| Compound | System | Functional | Remark | Result |
|---|---|---|---|---|
| Ca4Hf3O10 member of the Ruddlesden-Popper homologous series | (001) film at +2% biaxial strain, space group P21/c, the ideal Ruddlesden-Popper cell's axes a ≤ b, single domain at 0 K and fixed strain | r2SCAN+rVV10 with PBEsol's Born charges and ε∞ | not checked against measurements; the Ruddlesden-Popper cell can't hold tilts that may lower it | ΔD/(ε0 ΔE) normal to the film between E = ±1 MV/cm 19.2; electric-field-induced polarisation normal to the film plane at 1 MV/cm 1.61 μC/cm²; stored energy density at an out-of-plane field of 1 MV/cm 0.80 J/cm³ |
| Ca-site-substituted CaTiO3 in the perovskite structure (1 Pb per 8 f.u.) | stress-free, space group Pm, pseudocubic axes a ≤ b ≤ c, single domain at 0 K and fixed strain | r2SCAN+rVV10 with PBEsol's Born charges and ε∞ | this method missed its lab check; the perovskite cell's tilts and polarity may come from its cation order; the cell is polar, so this may be a frozen ferroelectric's response; r2SCAN+rVV10 overestimates undoped CaTiO3's permittivity | a-axis relative permittivity between −1 and +1 MV/cm 192; field-induced polarization along a at 1 MV/cm 16.92 μC/cm²; a-axis stored energy density U at 1 MV/cm 6.58 J/cm³ |
| perovskite CaTiO3 with 1 Zn for Ti and 2 Nb for Ti in 8 formula units | lowest arrangement found, stress-free, space group P1, pseudocubic axes a ≤ b ≤ c, single domain at 0 K and fixed strain | r2SCAN+rVV10 with PBEsol's Born charges and ε∞ | this method missed its lab check; the cell is polar, so this may be a frozen ferroelectric's response; r2SCAN+rVV10 overestimates undoped CaTiO3's permittivity | b-axis relative permittivity between −1 and +1 MV/cm 149; induced dipole moment per unit volume along b at 1 MV/cm (dielectrically stiffer sense) 11.40 μC/cm²; ESD at 1 MV/cm along b (stiffer bias polarity) 4.52 J/cm³; induced dipole moment per unit volume at 1 MV/cm along the dielectrically softer sense of b 14.73 μC/cm²; ESD at 1 MV/cm along b (softer bias polarity) 4.48 J/cm³ |
| K/Nb co-doped perovskite BaTiO3 (1 K_Ba + 1 Nb_Ti per 8 f.u.) | one quasi-random cell, stress-free, space group Cm, pseudocubic axes a ≤ b ≤ c, single domain at 0 K and fixed strain | DFT-PBEsol | the same calculation in r2SCAN+rVV10 missed its lab check; the cell is polar, so this may be a frozen ferroelectric's response | b-axis relative permittivity between −1 and +1 MV/cm 74.0; induced dipole moment per unit volume along b at 1 MV/cm (dielectrically stiffer sense) 4.84 μC/cm²; ESD at 1 MV/cm along b (stiffer bias polarity) 2.27 J/cm³; induced dipole moment per unit volume at 1 MV/cm along the dielectrically softer sense of b 8.08 μC/cm²; ESD at 1 MV/cm along b (softer bias polarity) 4.37 J/cm³ |
| BaZrO3 perovskite (2 Na_Ba + 1 O vacancy per 8 f.u.) | lowest arrangement found, stress-free, space group Pmm2, pseudocubic axes a ≤ b ≤ c, single domain at 0 K and fixed strain | r2SCAN+rVV10 with PBEsol's Born charges and ε∞ | not checked against measurements; the cell is polar, so this may be a frozen ferroelectric's response | b-axis relative permittivity between −1 and +1 MV/cm 45.8; field-induced polarization along b at 1 MV/cm 3.96 μC/cm²; stored energy density U under an electric field of 1 MV/cm along b 2.18 J/cm³ |
| CaO in the rock-salt structure with Be occupying 1 of the 16 Ca sites in the cell | stress-free, space group R3m, pseudocubic axes a ≤ b ≤ c, single domain at 0 K and fixed strain | r2SCAN+rVV10 with PBEsol's Born charges and ε∞ | not checked against measurements | ΔD/(ε0 ΔE) along c between E = ±1 MV/cm 13.3; electric polarisation induced by a 1 MV/cm field in the less polarisable sense of the c axis 1.09 μC/cm²; electrostatic energy density stored under a c-axis field of 1 MV/cm in the stiffer sense 0.54 J/cm³; electric polarisation induced by a 1 MV/cm field in the more polarisable sense of the c axis 1.09 μC/cm²; energy storage density at 1 MV/cm in the softer direction along the c axis 0.55 J/cm³ |
| perovskite SrZrO3 supercell of 8 formula units with 1 Zr replaced by Sc and another 1 by Ta | lowest arrangement found, stress-free, space group P-1, pseudocubic axes a ≤ b ≤ c, single domain at 0 K and fixed strain | DFT-PBEsol | not checked against measurements | ΔD/(ε0 ΔE) along c between E = ±1 MV/cm 38.9; P_ind along c (E = 1 MV/cm) 3.36 μC/cm²; c-axis energy storage density (ESD) at 1 MV/cm 1.64 J/cm³ |
| 8-formula-unit BaTiO3 perovskite supercell with 3 Nd substituted for Ba and 3 Al for Ti | one quasi-random cell, stress-free, space group P1, pseudocubic axes a ≤ b ≤ c, single domain at 0 K and fixed strain | DFT-PBEsol | the same calculation in r2SCAN+rVV10 missed its lab check; the cell is polar, so this may be a frozen ferroelectric's response | b-axis relative permittivity between −1 and +1 MV/cm 131; induced dipole moment per unit volume along b at 1 MV/cm (dielectrically stiffer sense) 11.25 μC/cm²; ESD at 1 MV/cm along b (stiffer bias polarity) 4.08 J/cm³; induced dipole moment per unit volume at 1 MV/cm along the dielectrically softer sense of b 11.70 μC/cm²; ESD at 1 MV/cm along b (softer bias polarity) 4.43 J/cm³ |
| perovskite SrZrO3 supercell of 8 formula units with 1 Sr replaced by Bi and another 1 by Na | lowest arrangement found, stress-free, space group Pm, pseudocubic axes a ≤ b ≤ c, single domain at 0 K and fixed strain | DFT (LDA) | not checked against measurements; functionals give different space groups; the cell is polar, so this may be a frozen ferroelectric's response | b-axis relative permittivity between −1 and +1 MV/cm 78.9; field-induced polarization along b at 1 MV/cm 6.90 μC/cm²; stored energy density U under an electric field of 1 MV/cm along b 3.91 J/cm³ |
| 8-formula-unit CaTiO3 perovskite supercell with 6 Nd substituted for Ca and 6 Al for Ti | one quasi-random cell, stress-free, space group Pm, pseudocubic axes a ≤ b ≤ c, single domain at 0 K and fixed strain | DFT (LDA) | not checked against measurements; r2SCAN+rVV10 overestimates undoped CaTiO3's permittivity | a-axis relative permittivity between −1 and +1 MV/cm 29.3; field-induced polarization along a at 1 MV/cm 2.51 μC/cm²; a-axis stored energy density U at 1 MV/cm 1.25 J/cm³ |
| BaZrO3 perovskite (2 Er_Zr + 1 O vacancy per 8 f.u.) | lowest arrangement found, stress-free, space group Pmm2, pseudocubic axes a ≤ b ≤ c, single domain at 0 K and fixed strain | r2SCAN+rVV10 with PBEsol's Born charges and ε∞ | not checked against measurements; the cell is polar, so this may be a frozen ferroelectric's response | a-axis relative permittivity between −1 and +1 MV/cm 43.0; field-induced polarization along a at 1 MV/cm 3.72 μC/cm²; a-axis stored energy density U at 1 MV/cm 1.85 J/cm³ |
| (La + V)-doped rutile TiO2 (16-f.u. cell, Ti sites substituted with 1 La and 1 V) | lowest arrangement found, stress-free, space group P1, the ideal rutile cell's axes a ≤ b, single domain at 0 K and fixed strain | r2SCAN+rVV10 with PBEsol's Born charges and ε∞ | this method missed its lab check; the rutile cell is partly reconstructed; the rutile cell can't hold a distortion that may lower it; the cell is polar, so this may be a frozen ferroelectric's response; undoped rutile TiO2 comes out much too soft | ΔD/(ε0 ΔE) along c between E = ±1 MV/cm 202; electric polarisation induced by a 1 MV/cm field in the less polarisable sense of the c axis 16.22 μC/cm²; electrostatic energy density stored under a c-axis field of 1 MV/cm in the stiffer sense 7.95 J/cm³; electric polarisation induced by a 1 MV/cm field in the more polarisable sense of the c axis 19.36 μC/cm²; energy storage density at 1 MV/cm in the softer direction along the c axis 10.09 J/cm³ |